Crystal	Case	Theory	Remark	Mean length of the N-Al bonds to the surface [Å]	Mean Bader charge of a molecule's largest adsorbed fragment [e]	Change in the cell's dipole moment from the uninhibited surface (positive if its positive end points outward) [e Å]
a-Al<sub>2</sub>O<sub>3</sub> with 7.2 F/nm²	full inhibitor layer of (dimethylamino)trimethylsilane (bound by SiMe3(NMe2) → SiMe3(NMe2)*), grafting density 0.9 molecules/nm², 1.11 nm² simulation cell	r2SCAN+rVV10	one more molecule would fit; one patch of a glass that a learned potential made; the slab has a lower form	2.02	0.07	0.84